Calculated properties

Task: estimate the DFT (PBEsol) result for a (0 1 0)-oriented surface of Pb3SSe2 (P2_1/m) (film thickness 8.5 Å).
Answer: E_vac − E_CBM 3.58 eV